First-principles data

At the r²SCAN+rVV10 level, the band of the symmetric Ge-H stretch of GeH3 bonded to Ge (one mode per cell) at the reacting site after the step GeH4(g) → GeH3* + H* (at the two atoms of one dimer (bare Ge and bare Ge)) on otherwise H-terminated Si(001)-2×1 (supercell cross-section 2.4 nm²) (remark: the product may have lower forms) shows an avg. bond length (stretching bonds) of 1.530 Å and a longitudinal Cartesian force constant between the bonded atoms of 15.7 eV/Å².
According to r²SCAN+rVV10, the band of the O-H stretch of weakly hydrogen-bonded OH bonded to Si (the lower in wavenumber of 2 such; one mode per cell) at the reacting site after the step O-H* + MoOCl4 → O-MoOCl3* + HCl on OH-terminated α-cristobalite SiO₂(101) with 4.9 single Si-OH groups per nm² (supercell cross-section 1.6 nm²) (remark: the product may have lower forms) has an avg. bond length (stretching bonds) of 0.967 Å, a longitudinal Cartesian force constant between the bonded atoms of 46.2 eV/Å² and a d(H···Cl) of 2.28 Å.
According to r²SCAN+rVV10, the band of the C-H stretch of CH2 bonded to C and N (the 2nd highest in wavenumber of 3 such; 3 modes per cell) at the reacting site after the step Hf(NEtMe)4 → Hf(NEtMe)3* + NEtMe* on clean β-Si₃N₄(0001) surface (supercell cross-section 1.5 nm²) (remark: the product may have lower forms) has an avg. bond length (stretching bonds) of 1.096 Å, a longitudinal Cartesian force constant between the bonded atoms of 28.7 eV/Å² and a proportion of the band due to the named motion of 74 %.
According to GGA-PBEsol, the band of the antisymmetric C-H stretch of CH3 bonded to Si (6 modes per cell) at the reacting site after the step Si-H* + SiMe3(NMe2) → Si-SiMe3* + HNMe2 on Si0.5Ge0.5(100)-(2×1), with one H on each dimer atom (1.2 nm² cell) (remark: one random arrangement of the alloy; the product may have lower forms) has an avg. bond length (stretching bonds) of 1.104 Å.
At the r²SCAN+rVV10 level, the band of the Al-N stretch of NH2 bonded to Al (mixed with the motion of the slab's own bonds; one mode per cell) at the reacting site after the step N-H* + SiMe3(NMe2) → N-SiMe3* + HNMe2 on AlN(101̄0) slab with a single H adsorbed on every top-layer N and a single NH₂ on every top-layer Al (supercell cross-section 0.9 nm²) (remark: the product may have lower forms) shows an avg. bond length (stretching bonds) of 1.827 Å, a longitudinal Cartesian force constant between the bonded atoms of 15.5 eV/Å² and a proportion of the band due to the named motion of 71 %.
At the r²SCAN+rVV10 level, the band of the O-H stretch of weakly hydrogen-bonded OH bonded to two Al (2 modes per cell) at the reacting site after the step O-H* + SiCl4 → O-SiCl3* + HCl on OH-terminated α-Al₂O₃(0001) with 15.3 bridging OH nm⁻² (supercell cross-section 1.4 nm²) (remark: the product may have lower forms) shows an avg. bond length (stretching bonds) of 0.959 Å, a longitudinal Cartesian force constant between the bonded atoms of 49.5 eV/Å² and a d(H···Cl) of 2.29 Å.
According to GGA-PBEsol, the band of the O-H stretch of OH bonded to Ge (2 modes per cell) at the reacting site before the step O-H* + Hf(NMe2)4 → O-Hf(NMe2)3* + HNMe2 on (2×1)-reconstructed Ge(100) surface with each dimer capped by one OH and one H and all OH on the same side of the row (supercell cross-section 1.3 nm²) has an avg. bond length (stretching bonds) of 0.976 Å.
According to rev-vdW-DF2, the band of the O-H stretch of OH bonded to two In (one mode per cell) at the reacting site before the step O-H* + HfCl4 → O-HfCl3* + HCl on hydroxylated bixbyite-phase In₂O₃(111) with 3.4 × 10¹⁴ bridging OH per cm² (supercell cross-section 1.8 nm²) has an avg. bond length (stretching bonds) of 0.973 Å.